Calculated properties

HfS in #109, (1 1 0) facet, 13.1 Å thin film / PBEsol / vacuum work function: 2.98 eV
Sn2InTe3 in #164, (11-20) facet, 6.6 Å thin film / PBEsol / vacuum work function: 4.44 eV
LaIrSn3, (100) film, about 10 Å thick (on the ordered crystal's own axes), with Ge for the outermost Sn / HSE12 / vacuum work function: 4.00 eV
VFe2Pt2, (001) film, about 8 Å thick ({110} on the underlying tetragonal axes), with Ir for the outermost Pt / PBEsol (remark: doubtful) / vacuum work function: 4.64 eV
BaLa2Zn3 in P4/mmm, (110) surface, 10.7 Å film / PBEsol / vacuum work function: 2.76 eV
MoTaTe4 in #31, 2D sheet, thickness of 2 layers / r2SCAN+SOC (remark: doubtful) / vacuum work function: 5.00 eV
MoNb, (110)-oriented slab, around 9 Å in thickness / BEEF-vdW / vacuum work function: 4.57 eV
CuNiPd in #107, (1 1 0) facet, 5.6 Å thin film / r²SCAN / vacuum work function: 4.68 eV
ordered Mg0.6Zn0.4 in #71, (1 0 0) facet, 8.8 Å thin film / MS0 / vacuum work function: 4.01 eV
MoTi in #59, (0 1 0) facet, 6.7 Å thin film / HSE06 / vacuum work function: 4.63 eV
Ta2W3Si10 in C2/m, (001) surface, 10.2 Å film / r²SCAN / vacuum work function: 4.10 eV
Rh3MgCa2, (10-10)-oriented slab, roughly 10 angstroms thick, using the ordered phase's crystallographic axes, outermost calcium atoms replaced by lanthanum / vdW-DF3-opt1 / vacuum work function: 3.07 eV
Hf3Zn2 in P4/mmm, (110) surface, 4.6 Å film / HSE06 / vacuum work function: 4.24 eV
NbW3 in Fm-3m, (110) surface, 9.0 Å film / HSE12s+SOC / vacuum work function: 4.76 eV
Au8Ge in #139, (1 1 0) facet, 12.3 Å thin film / r²SCAN / vacuum work function: 4.92 eV
InMg5 in #38, (1 0 0) facet, 4.8 Å thin film / PBEsol / vacuum work function: 3.73 eV
IrLaSbO in #129, (1 0 0) facet, 6.3 Å thin film / HSE06 / vacuum work function: 3.57 eV
Hf3PdNi2Al3 in P-62m, (10-10) surface, 6.0 Å film / PBEsol / vacuum work function: 4.06 eV
AuNbZr2 in #123, (1 1 0) facet, 4.8 Å thin film / r2SCAN+SOC / vacuum work function: 3.97 eV
Pd8Rh in #139, (1 1 0) facet, 5.8 Å thin film / r2SCAN+SOC / vacuum work function: 5.06 eV
AlAgZr in #187, (11-20) facet, 4.5 Å thin film / PBEsol / vacuum work function: 4.26 eV
In3AuBa in #107, (1 0 0) facet, 7.1 Å thin film / v2-sregTM / vacuum work function: 3.62 eV
K4PdAs2 in R-3m, (11-20) surface, 8.3 Å film / BLYP / vacuum work function: 2.10 eV
Ag2AuBa4 in #12, (0 1 0) facet, 12.0 Å thin film / r2SCAN+SOC / vacuum work function: 2.45 eV
Sn, (110) film, about 8 Å thick, with Si for the outermost Sn / PBEsol / vacuum work function: 4.07 eV
Pd2B in #58, (0 1 0) facet, 7.6 Å thin film / r²SCAN / vacuum work function: 4.51 eV
PtFeMnTi in #216, (1 1 0) facet, 8.5 Å thin film / LDA / vacuum work function: 4.89 eV
Al2Ca3Ge4 in #12, (1 1 0) facet, 7.7 Å thin film / HSE06 (remark: doubtful) / vacuum work function: 3.37 eV
InZn2Ba4 in #166, (10-11) facet, 14.6 Å thin film / BEEF-vdW / vacuum work function: 2.56 eV
NbHf3VC5, (010)-oriented slab, roughly 9 angstroms thick, using the ordered phase's crystallographic axes, outermost niobium atoms replaced by titanium / PBEsol / vacuum work function: 4.02 eV
MnCoGa in I4mm, (110) surface, 10.4 Å film / HSE06 / vacuum work function: 4.54 eV
SnCuBa in #12, (0 1 0) facet, 8.7 Å thin film / LDA / vacuum work function: 3.01 eV